{"formula": "a-SiO2 terminated by OH at an areal density of 4.1 nm⁻²", "case": "band of the antisymmetric C-H stretch of CH3 bonded to N (the highest in wavenumber of 3 such; one mode per cell) at the reacting site after the step O-H* + O-Hf(C5H5)(NMe2)2* → (O)2Hf(C5H5)(NMe2)* + HNMe2 (earlier: HfCp(NMe2)3 binds at O-H and loses NMe2 as HNMe2), 1.5 nm² cell", "xc": "r²SCAN+rVV10", "remark": "one small patch, and a learned potential made the glass; the product may have lower forms", "bond length averaged over the stretching bonds [Å]": 1.092, "Cartesian interatomic force constant along the bond [eV/Å²]": 30.3}
{"formula": "InGaZnO4 in the amorphous state", "case": "O atom (bonded to 1 Ga and 2 Zn; 2.62 Å from the defect) at an O vacancy holding one H (charge +1; as H on metal; the missing O was bonded to 1 In, 1 Ga and 2 Zn; nearest metals Zn at 2.1 Å, Ga at 2.1 Å, In at 2.1 Å, Zn at 2.3 Å and Zn at 3.3 Å)", "xc": "DFT (r2SCAN)", "remark": "not checked against measurements; a learned potential made the glass; without the cell's charged background, about 0.2 eV higher per unit of positive charge; with the core hole its sign may differ", "O 1s BE shift (initial state only) vs. mean O BE of the defect-free film [eV]": -0.67, "ΔEB(O 1s, initial state) with respect to the same site in the defect-free cell [eV]": 0.07}
{"formula": "isolated slab with 6 metal-atom layers built from bulk P21/c HfO2 in the (001) orientation", "case": "with 3 H2O taken up on each face per 26 Å² cell", "xc": "one-shot HSE06 on r²SCAN+rVV10 orbitals and geometries", "remark": "not checked against measurements; some molecules are loosely bound and turn easily; sensitive to the arrangement of H", "IP − IP_bare (each from the bulk valence band edge and averaged over both faces) [eV]": -0.77}
{"formula": "bare Ru(0001)", "case": "HfCl4 adsorbed on a full inhibitor layer of bis(dimethylamino)dimethylsilane (bound by SiMe2(NMe2)2 → SiC6H17N2* + ½ H2; 1.9 per nm²), less one molecule per cell,, 1.57 nm² cell", "xc": "optB88-vdW//r²SCAN+rVV10", "remark": "not checked against measurements", "molecular ΔE_ads (negative for binding) [eV]": -2.71}
{"formula": "single Mo adatom on the Mo_0.75Mn_0.25 surface alloy on Mo(110) (alloyed in the top layer only)", "xc": "r²SCAN+rVV10", "remark": "this method missed its lab check on metal adatoms; the added element's arrangement is assumed", "adsorption energy referenced to the isolated gas-phase atom (negative if bound) [eV]": -4.452}